First-principles data

polar orthorhombic (Pca21) HfO2 with Y on 12.5% of the cation sites, Ti on 6.25% of the cation sites and compensating vacancies on 3.12% of the O sites, stress-free, one quasi-random Hf26Y4Ti2O62 cell, single domain, axis 1 the long one and 3 along the polarization as counted from fluorite
functional: LDA
remark: not checked against measurements; the polar phase is strongly distorted
C<sub>44</sub>: 77 GPa
C<sub>55</sub>: 72 GPa
C<sub>66</sub>: 93 GPa

B2 RuAl, platinum on the aluminum site
functional: GGA-PBEsol
remark: not checked against measurements
triply degenerate eigenvalue of the elastic dipole tensor (> 0 for dilatation of the crystal): 4.4 eV

a-InGaZnO (In:Ga:Zn = 1:1:4), O atom (bonded to 2 Ga and 2 Zn; 3.19 Å from the defect) at an O vacancy (charge 0; the missing O was bonded to 1 In, 1 Ga and 2 Zn; nearest metals Ga at 1.6 Å, Zn at 1.7 Å, In at 2.4 Å, Zn at 2.6 Å and Zn at 3.3 Å)
functional: HSE06 on r²SCAN geometries
remark: such values missed their lab check; a learned potential made the glass
¹⁷O quadrupole coupling constant (C_Q): -2.17 MHz

methyl-functionalized amorphous SiO<sub>2</sub> (model of SiOCH) with 2.8 Si-CH<sub>3</sub>/nm² and 1.4 OH/nm², butylsilane adsorbed, surface cell area 1.45 nm²
functional: optB88-vdW//r²SCAN+rVV10
remark: not checked against measurements; one patch of a glass that a learned potential made; the slab may have a lower form
adsorption energy of the intact molecule, negative when bound: -0.83 eV